Simulation summary

According to r²SCAN with spin–orbit coupling, holes in Ag2In2TeS3 in C2 (remark: The undoped crystal's own electrons and holes change the coefficient by 10 μV/K or more up to 10¹⁹ per cm³ at 900 K, and the second set's often at heavier doping and lower temperature too. Those values hang on the gap, and on giving electrons and holes the same relaxation time. r2SCAN usually makes a gap too narrow. HSE06 gives these bands a gap of 1.29 eV) has a 300 K Seebeck coefficient when doped to 1e+18 carriers per cubic centimeter of 467 μV/K, a 300 K Seebeck coefficient when doped to 1e+19 carriers per cubic centimeter of 279 μV/K, a 300 K Seebeck coefficient when doped to 1e+20 carriers per cubic centimeter of 143 μV/K and a 300 K Seebeck coefficient when doped to 1e+21 carriers per cubic centimeter of 77 μV/K.

According to DFT (r2SCAN), Sr2Bi2O5 in #11 has a root mean square displacement (RMSD) of O along the crystallographic a axis at 298 K of 0.118 Å, a u_rms(O) along b at 298 K of 0.112 Å and a root mean square atomic displacement (O, ∥ c, 298 K) of 0.110 Å.